| crystal | symmetry | method | result |
|---|---|---|---|
| Mg3Au5 | P4/mmm | DFT (r2SCAN) | mean Bader basin volume (Mg) 5.6 Å³; mean Bader basin volume (Au) 24.7 Å³ |
| MgTl2KF5 | Immm, orthorhombic | DFT (r2SCAN) | mean Bader basin volume (K) 20.2 Å³; mean Bader basin volume (Tl) 28.3 Å³; mean Bader basin volume (Mg) 4.3 Å³; mean Bader basin volume (F) 14.8 Å³ |
| K5CsF6 | C2/m, monoclinic | DFT (r2SCAN) | mean Bader basin volume (Cs) 33.7 Å³; mean Bader basin volume (K) 19.9 Å³; mean Bader basin volume (F) 18.3 Å³ |
| Mg8In2Sn | C2/m | DFT (r2SCAN) | mean Bader basin volume (Mg) 11.9 Å³; mean Bader basin volume (In) 47.8 Å³; mean Bader basin volume (Sn) 56.7 Å³ |
| GaBa6Ge2 | Immm, orthorhombic | DFT (r2SCAN) | mean Bader basin volume (Ba) 37.5 Å³; mean Bader basin volume (Ga) 59.5 Å³; mean Bader basin volume (Ge) 42.8 Å³ |
| Nb3PrO9 | P21/c, monoclinic | DFT (r2SCAN) | mean Bader basin volume (Pr) 16.8 Å³; mean Bader basin volume (Nb) 9.2 Å³; mean Bader basin volume (O) 13.9 Å³ |
| AlNi6Ti | P4/mmm, tetragonal | DFT (r2SCAN) | mean Bader basin volume (Ti) 8.7 Å³; mean Bader basin volume (Ni) 12.6 Å³; mean Bader basin volume (Al) 5.1 Å³ |
| InPd2La6 | Immm, orthorhombic | DFT (r2SCAN) | mean Bader basin volume (La) 30.4 Å³; mean Bader basin volume (Pd) 30.0 Å³; mean Bader basin volume (In) 42.3 Å³ |
| Pu3RhNa3S8 | R-3m, rhombohedral | DFT (r2SCAN) | mean Bader basin volume (Na) 9.4 Å³; mean Bader basin volume (Rh) 14.8 Å³; mean Bader basin volume (Pu) 20.0 Å³; mean Bader basin volume (S) 30.8 Å³ |
| V2Ti4C3As3 | C2/c, monoclinic | DFT (r2SCAN) | mean Bader basin volume (Ti) 8.8 Å³; mean Bader basin volume (V) 9.1 Å³; mean Bader basin volume (C) 12.9 Å³; mean Bader basin volume (As) 20.2 Å³ |
| HgKCsF6 | P3m1, trigonal | DFT (r2SCAN) | mean Bader basin volume (Cs) 30.8 Å³; mean Bader basin volume (K) 21.1 Å³; mean Bader basin volume (Hg) 14.1 Å³; mean Bader basin volume (F) 15.7 Å³ |
| Cs2PaPu2Se6 | C2/m | r²SCAN+rVV10 | mean Bader basin volume (Cs) 39.2 Å³; mean Bader basin volume (Pa) 21.5 Å³; mean Bader basin volume (Pu) 21.9 Å³; mean Bader basin volume (Se) 38.6 Å³ |
| IrSc6O12 | R-3, rhombohedral | DFT (r2SCAN) | mean Bader basin volume (Sc) 8.5 Å³; mean Bader basin volume (Ir) 10.6 Å³; mean Bader basin volume (O) 12.8 Å³ |
| Cu3TlRb4F12 | Im-3m, cubic | r²SCAN+U | mean Bader basin volume (Rb) 23.1 Å³; mean Bader basin volume (Tl) 18.1 Å³; mean Bader basin volume (Cu) 8.8 Å³; mean Bader basin volume (F) 13.8 Å³ |
| Ga6Cu6Zr | Immm, orthorhombic | DFT (r2SCAN) | mean Bader basin volume (Zr) 15.1 Å³; mean Bader basin volume (Cu) 12.6 Å³; mean Bader basin volume (Ga) 15.0 Å³ |
| AgRbSO4 | P31c, trigonal | DFT (r2SCAN) | mean Bader basin volume (Rb) 26.2 Å³; mean Bader basin volume (Ag) 22.5 Å³; mean Bader basin volume (S) 3.6 Å³; mean Bader basin volume (O) 16.2 Å³ |